Compound & Symmetry & Method & Result \\
\hline
Zn4Rh5Mo & P4/mmm, #123 & DFT-r2SCAN & absorption cross section per particle volume (C_abs/V) for a small sphere immersed in water, 400 to 700 nm 15 μm²/μm³; absorption cross section per particle volume (C_abs/V) for a small sphere immersed in water, 700 to 1350 nm 5.2 μm²/μm³ \\
Au2Ti6ON & Fm-3m, #225 & DFT-r2SCAN & average Bader volume of Ti 10.4 Å³; average Bader volume of Au 28.3 Å³; average Bader volume of O 9.8 Å³; average Bader volume of N 11.0 Å³ \\
C6H5BKN3 & P-1, #2 & DFT-HSE06 & calculated energy gap 5.84 eV \\
MnAgKBr5 & C2/c, #15 & r2SCAN+U+rVV10 & avg. Bader charge (K) 0.86 e; avg. Bader charge (Ag) 0.67 e; avg. Bader charge (Mn) 1.31 e; avg. Bader charge (Br) -0.57 e \\
La5S7 & C2/m, #12 & r2SCAN+rVV10 & La 5d partial density of states at the Fermi level per eV per La atom 0.28; La 4f partial density of states at the Fermi level per eV per La atom 0.044; S 3p partial density of states at the Fermi level per eV per S atom 0.015 \\
Bi2Sn3PdSr3 & P-62m, #189 & r2SCAN+rVV10 & avg. Bader charge (Sr) 1.37 e; avg. Bader charge (Pd) -0.87 e; avg. Bader charge (Sn) -0.31 e; avg. Bader charge (Bi) -1.16 e \\
AlCs9O4 & I4/mcm, #140 & r2SCAN+rVV10 & ρ 2.89 g/cc \\
Mo3Ta2 & I4/mmm, #139 & DFT-r2SCAN & nearest-neighbour Mo–Mo distance 2.71 Å; closest Ta–Mo contact distance 2.77 Å \\
CsCuMnBr6 & P1 & r2SCAN+U+rVV10 & hole effective mass along a direction 7° from [101] 3.3 mₑ; hole effective mass along a direction 5° from [10−1] 4.5 mₑ; hole mass mh along the reciprocal axis b* 32 mₑ \\
Pd2BaF6 & I4/mmm, #139 & DFT-r2SCAN & electron density-of-states effective mass 4.7 mₑ; effective density of states in the conduction band at 300 K 2.6e+20 cm⁻³; CB1–CB2 separation within the CBM spin channel 0.00 eV; valence-band hole effective mass 2.5 mₑ; mh* (DOS) 5.9 mₑ; valence band effective density of states Nv at 300 K 3.6e+20 cm⁻³ \\
Zn2PtCa & Cmcm, #63 & DFT-r2SCAN & resistivity × MFP, worst axis 25.2 ×10⁻¹⁶ Ω m² \\
Ga4Au8La & I4/mmm, #139 & DFT-r2SCAN & calculated energy gap 0.00 eV \\